Simulation summary

- TaV4Mo3 (P4/mmm): GGA-PBEsol room-temperature resistivity 11.2 μΩ·cm
- TiHfAu (P-3m1), in the TiNbAu lattice: GGA-PBEsol (remark: doubtful) room-temperature resistivity 104.0 μΩ·cm
- TaMoC2 (R3m): r²SCAN room-temperature resistivity 26.3 μΩ·cm
- ZrReSi (P-62m): GGA-PBEsol room-temperature resistivity 44.2 μΩ·cm
- Ta5WCN5 (P3m1): r²SCAN room-temperature resistivity 55.8 μΩ·cm
- ordered W0.5Mo0.5Ge2 (Cmmm): r²SCAN room-temperature resistivity 24.8 μΩ·cm
- CaNiPN (P4/nmm): GGA-PBEsol room-temperature resistivity 28.3 μΩ·cm
- AgAu (P4/nmm): GGA-PBEsol room-temperature resistivity 2.4 μΩ·cm